crystal, symmetry, system, measured, method, remark, total magnetic moment per atom [μ_B/atom]
ordered EuGa0.5Al0.5, R3m, -, -, rVV10, -, 3.71
MnNi5, P-6m2, -, -, DFT-PBEsol, -, 0.50
V2Sn3S7Se3, P3m1, -, -, r2SCAN+D3(BJ), -, 0.14
Ti2CoS3, P6322, -, -, PBEsol+SOC, not the ground state, 0.47
MnIrGa, I4mm, -, -, DFT (LDA), not the ground state, 0.40
Fe7Ga, I4/mmm, +1.5% biaxial strain in the (110) plane, -, AM05, -, 2.07
NiPtF6, R-3, +1.5% biaxial strain in the (10-10) plane, "unstrained NiPtF6 (LiSbF6 type, R-3): saturation moment per atom 0.136 μB (4.2 K, magnetization vs 1/H)", DFT-HSE06, -, 0.25
ordered Ba0.5Sr0.5MnSnSb, Amm2, -, -, DFT-HSE06, -, 1.12
VFe3, Pm-3m, "+1% uniaxial strain along [111], other dimensions held", -, SCAN, doubtful, 1.19
CaInVF6, P312, -, -, BLYP, -, 0.22
La2NiCuC, P4/mmm, on the lattice of La2NiZnC, -, DFT-PBEsol, -, 0.00
SrIr2O6, P-31m, -, -, DFT-r2SCAN, -, 0.23
AlB2-type manganese diboride, P6/mmm, -0.75% uniaxial strain along [1-100], "unstrained MnB2 (P6/mmm): saturation moment per atom 0.19 μB (per Mn atom, corrected for Mn3B4 impurity)", MS2, -, 0.00
CoPtGe, F-43m, on the lattice of RhPtGe, -, DFT-HSE06, doubtful, 0.48
Sr2FeAuO6, R-3, -, -, DFT-r2SCAN, not the ground state, 0.50
MnCu2SnTe3Se, Cm, on the lattice of MgCu2SnTe3Se, -, HSEsol, -, 0.62
Cu2CdVS2Se2, Fmm2, -, -, DFT-PBEsol, -, 0.12
MoSi5Sn6, P3m1, -, -, DFT-r2SCAN, doubtful: two programs disagree under PBEsol, 0.17
Cs2SrFeO6, Fm-3m, -, -, r2SCAN+SOC, not the ground state, 0.00
Ti2Co, I4/mmm, at 8 GPa, -, HISS, -, 0.15
MnGaAl2, I4/mmm, -, -, DFT-HSE06, -, 0.89
NiCrF6, R-3, -, -, r2SCAN+SOC, -, 0.00
LaMnFeSi2, I-4m2, -, -, optB86b-vdW, -, 0.56
TiAlO3, R-3, +1% biaxial strain in the (0001) plane, -, GAM, -, 0.20